Crystal & Space group & Method & Result \\
\hline
K3AgCr2O8 & P-3m1 & r2SCAN & mean Bader basin volume (K) 19.0 Å³; mean Bader basin volume (Ag) 17.1 Å³; mean Bader basin volume (Cr) 7.2 Å³; mean Bader basin volume (O) 16.5 Å³ \\
PbGe(PO4)2 & C2/c & r2SCAN & mean Bader basin volume (Pb) 22.1 Å³; mean Bader basin volume (Ge) 5.7 Å³; mean Bader basin volume (P) 2.8 Å³; mean Bader basin volume (O) 14.6 Å³ \\
CaSc2Ga6 & P6/mmm & r2SCAN & mean Bader basin volume (Ca) 13.1 Å³; mean Bader basin volume (Sc) 12.6 Å³; mean Bader basin volume (Ga) 21.7 Å³ \\
PdSO3 & P21/m & r2SCAN+rVV10 & mean Bader basin volume (Pd) 18.6 Å³; mean Bader basin volume (S) 6.7 Å³; mean Bader basin volume (O) 14.8 Å³ \\
ZrNi5Si & P4/mmm & r2SCAN & mean Bader basin volume (Zr) 12.1 Å³; mean Bader basin volume (Ni) 13.0 Å³; mean Bader basin volume (Si) 10.9 Å³ \\
MgZrIr2 & P4/mmm & r2SCAN & mean Bader basin volume (Mg) 5.0 Å³; mean Bader basin volume (Zr) 11.9 Å³; mean Bader basin volume (Ir) 24.0 Å³ \\
WAl4 & Cm & r2SCAN & mean Bader basin volume (W) 37.1 Å³; mean Bader basin volume (Al) 10.5 Å³ \\
C5H3Cl2HgI2N & C2/c & r2SCAN+rVV10 & mean Bader basin volume (Hg) 25.6 Å³; mean Bader basin volume (C) 9.8 Å³; mean Bader basin volume (N) 15.3 Å³; mean Bader basin volume (H) 6.1 Å³; mean Bader basin volume (I) 47.6 Å³; mean Bader basin volume (Cl) 31.1 Å³ \\
HgSnTeO6 & P-31c & r2SCAN & mean Bader basin volume (Hg) 18.4 Å³; mean Bader basin volume (Sn) 10.1 Å³; mean Bader basin volume (Te) 8.6 Å³; mean Bader basin volume (O) 13.8 Å³ \\
GaNb3O9 & Pmc21 & r2SCAN & mean Bader basin volume (Ga) 8.6 Å³; mean Bader basin volume (Nb) 9.3 Å³; mean Bader basin volume (O) 13.4 Å³ \\
SrAg2Si2 & I4/mmm & r2SCAN & mean Bader basin volume (Sr) 18.2 Å³; mean Bader basin volume (Ag) 20.8 Å³; mean Bader basin volume (Si) 20.6 Å³ \\
WPt12Al3 & P4/mmm & r2SCAN & mean Bader basin volume (W) 12.3 Å³; mean Bader basin volume (Pt) 17.5 Å³; mean Bader basin volume (Al) 5.4 Å³ \\
Y5Bi4Te & Immm & r2SCAN+rVV10 & mean Bader basin volume (Y) 17.4 Å³; mean Bader basin volume (Bi) 44.5 Å³; mean Bader basin volume (Te) 42.4 Å³ \\
CaPt4Au & F-43m & r2SCAN & mean Bader basin volume (Ca) 11.9 Å³; mean Bader basin volume (Pt) 18.5 Å³; mean Bader basin volume (Au) 20.6 Å³ \\
YPt4CuAl2 & R-3m & r2SCAN & mean Bader basin volume (Y) 14.9 Å³; mean Bader basin volume (Pt) 24.1 Å³; mean Bader basin volume (Cu) 9.6 Å³; mean Bader basin volume (Al) 5.7 Å³ \\
YRh2PdB & P4/mmm & r2SCAN & mean Bader basin volume (Y) 13.6 Å³; mean Bader basin volume (Rh) 18.1 Å³; mean Bader basin volume (Pd) 17.6 Å³; mean Bader basin volume (B) 6.7 Å³ \\